At the r2SCAN-D4/SMD//B3LYP-D4 level, the aqueous-phase hydrolysis of the Ta-O linkage by H$_3$O⁺ in the TaO(OH)$_2$-OTaO(OH)$_2$ cluster representing Ta$_2$O$_5$ (hydrolysis in 1 M etchant with 3 extra explicit solvent waters) (remark: this method missed its lab check; includes the metal's uptake of water; the metal may hold too few waters; forms with a further bridge, which can be much lower, were left out) shows a ΔG of the reactant complex vs. separated reactants (25 °C) of -96.8 kJ mol⁻¹, a ΔG‡ (Ta–O cleavage, 25 °C, vs. separated reactants) of -27.6 kJ mol⁻¹ and a ΔG of the product complex vs. separated reactants (25 °C) of -40.8 kJ mol⁻¹. At the HSE06 hybrid DFT level, an O dangling bond (backed by one Ge) near the interface of GeO2 on Ge(110) (1.6 Å into the amorphous GeO2 from interface 1) (remark: one site in one model; the defect moves or rebonds away from this site) shows a total spin moment in charge state +1 of 0.00 μ_B, a nearest-neighbor distance of the O atom, to Ge, charge state +1 of 1.764 angstrom and a net atomic charge on the O atom from IAO population analysis, charge state +1 of -0.83 e. At the r2SCAN on HSE06 geometries level, Pd on Ge's site in rutile GeO2 [P42/mnm] (charge -1, spin 1/2, about C2h symmetry, nucleus: Pd with 6 O at 1.97 to 2.08 Å, part of the defect and with the most spin) (remark: transition-metal guests' couplings missed their lab check; the orbital term is left out, and may be large) shows a ¹⁰⁵Pd axial hyperfine constant b (with A∥ = a + 2b) of -38.6 MHz. At the HSE06 on r2SCAN geometries level, a Ga atom (bonded to 5 O at 1.89 to 2.07 Å) in amorphous In-Ga oxide (In:Ga = 2:1) (defect-free, quenched sample 8) (remark: such values missed their lab check; a learned potential made the glass) shows a ⁷¹Ga quadrupolar coupling constant C_Q of -10.8 MHz. According to PBEsol on HSE06 geometries, substitutional lanthanum on the aluminum site paired with substitutional zirconium on the aluminum site in alpha-Al$_2$O$_3$ (charge -1, spin 1, about C1 symmetry, nucleus: Al with 6 O at 1.85 to 2.01 Å, 3.47 Å from the atom with the most spin) has an aluminum-27 nuclear quadrupole coupling eQV_zz/h of -5.66 MHz and a spin-up minus spin-down electron count in the atom's Voronoi cell of 0.004 electrons. According to HSE06-D3(BJ) on r2SCAN+rVV10 geometries, one Cl atom interacting with a free-standing 1H-WS$_2$ monolayer containing one V_S on its top face (remark: barely checked against measurements) has an energy required to remove the atom from its most stable site to the free-atom state of 3.14 eV, a relative energy at the most stable site, ½ Cl$_2$ reference of -1.83 eV and an energy relative to an adatom on the pristine sheet, at its deepest site of -2.38 eV. At the r2SCAN molecular dynamics level, the recoil ejection of Cl from the surface of HCl-modified a-InGaZnO$_4$ (0.9 HCl per nm² added to the bare surface) (outermost Cl atom with 2 Cl-Zn bonds to the surface, 4.865 eV recoil along the outward surface normal, 1.16 nm² cell, 0 K, single trajectory) (remark: the fragment may still share charge with the slab where its flight was stopped; a learned potential made the glass) shows a change in potential energy ΔU at t = 10.3 fs of 0.65 eV, a change in potential energy ΔU at t = 22.3 fs of 1.72 eV, a change in potential energy ΔU at t = 34.3 fs of 2.54 eV, a change in potential energy ΔU at t = 50.8 fs of 3.22 eV, a change in potential energy ΔU at t = 68.8 fs of 3.58 eV and a change in potential energy ΔU at t = 89.8 fs of 3.66 eV. According to LAK on r2SCAN geometries, Zn$_2$SnO$_4$ (P$_{4122}$) with 6.25% Ce substitution for Zn (1.5×10²¹ cm⁻³) (neutral impurity under periodic boundary conditions, site surrounded by 4 O, site-symmetry group 2, cell held at the undoped r2SCAN lattice, without spin-orbit coupling) (remark: not checked against measurements) has a total spin moment per impurity of 1.05 μ_B, a spin magnetic moment at the Ce site of 1.01 μ_B and a local magnetic moment on the neighbors of Ce of -0.03 μ_B. At the binary-encounter-Bethe (BEB) theory on G0W0 levels//ωB97X-D3(BJ) level, gaseous NCl3 (name: nitrogen trichloride) (remark: not checked against measurements) shows an electron-impact total ionization cross section (TICS) at 12 eV of 0.162 Å², an electron-impact total ionization cross section (TICS) at 15 eV of 1.51 Å², an electron-impact total ionization cross section (TICS) at 20 eV of 4.20 Å², an electron-impact total ionization cross section (TICS) at 30 eV of 8.00 Å², an electron-impact total ionization cross section (TICS) at 50 eV of 11.2 Å² and an electron-impact total ionization cross section (TICS) at 70 eV of 11.8 Å². According to HSE06 hybrid DFT, an oxygen vacancy close to the interface between SiO$_2$ and the polar faces of 4H-SiC (model 3) (2.3 Å deep in amorphous SiO$_2$ (interface 2, C-face 4H-SiC(000-1)/SiO$_2$), site with 2 Si neighbours, Fermi energy at the 4H-SiC valence-band top, O$_2$ reference molecules) (remark: one site in one model; not checked against measurements) has a formation energy for a defect charge of +2 of 5.91 eV, a formation energy for a defect charge of +1 of 6.01 eV and a formation energy for a defect charge of 0 of 5.30 eV. According to ωB97X-D3(BJ), the gas-phase formation of MoO$_2$(CH$_3$O)$_2$ and HCl from MoO$_2$(CH$_3$O)Cl and CH$_3$OH by protonolysis has a distance between the Mo and Cl atoms of the reacting bond in the first reactant of 2.26 angstrom, a Mayer bond index for the Mo-Cl bond that reacts in the first reactant of 0.95, a Mo Hirshfeld charge (first reactant) of 0.94 e, a R_H–O (reacting bond in reactant 2) of 0.96 angstrom and a Mayer bond order of the reacting H-O bond in the second reactant of 0.98. At the r2SCAN ΔSCF level, Be on B's site next to a vacancy of N in BN [F-43m] (charge +2, atom: Be with 3 N at 1.57 to 1.58 Å, part of the defect) (remark: such values missed their lab check, which had only other elements; functionals differ on Be's initial-state shifts) shows an initial-state Be 1s binding-energy shift with respect to the Be_B defect with charge -1 of 2.82 eV and a final-state contribution to the Be 1s core-level shift relative to Be on the B site in charge state -1 of 0.14 eV.